formula  space group  system  method  remark  result
Heusler VNi2Ga  -  W_V center, 1/8 substitution  r²SCAN+SOC  -  density of states within about 0.4 eV of the Fermi level 0.827 states/eV per atom
Ag9ZnIn2  P4/mmm  Au_In center, 1/4 substitution  r²SCAN+rVV10  -  density of states within about 0.4 eV of the Fermi level 0.271 states/eV per atom
Nb2IrRh  P4/mmm  -  r²SCAN-L  -  density of states within about 0.4 eV of the Fermi level 0.861 states/eV per atom
Zr2Pd9Al  P4/mmm  Ta_Zr center, 1/4 substitution  mBEEF  -  density of states within about 0.4 eV of the Fermi level 0.174 states/eV per atom
Ca4Cu  Cc  -  r²SCAN+rVV10  -  density of states within about 0.4 eV of the Fermi level 0.868 states/eV per atom
CaNiSb2  P4/nmm  Sb_Ni^{0} center, 32-atom host supercell  r²SCAN+rVV10  -  density of states within about 0.4 eV of the Fermi level 0.476 states/eV per atom
ordered Hf4Al0.5Ga1.5S  P1  -  GGA-PBEsol  -  density of states within about 0.4 eV of the Fermi level 0.597 states/eV per atom; energy of mixing from Hf4Ga2S and Hf4Al2S in the C2/m structure 3.368 meV/atom
Ba2Au2SnAs  P-6m2  -  GGA-PBEsol  doubtful  density of states within about 0.4 eV of the Fermi level 0.461 states/eV per atom
W3P2N  P-62c  -  rSCAN  -  density of states within about 0.4 eV of the Fermi level 0.469 states/eV per atom
WC-type tantalum nitride  -  -  MS1  -  density of states within about 0.4 eV of the Fermi level 0.046 states/eV per atom
SrMg4In8  C2/m  -  HSE06 hybrid DFT  -  density of states within about 0.4 eV of the Fermi level 0.371 states/eV per atom
Sc4CdGa11  Amm2  close pair  r2SCAN meta-GGA  -  density of states within about 0.4 eV of the Fermi level 0.321 states/eV per atom; interaction energy of the pair (negative for attraction) -0.009 eV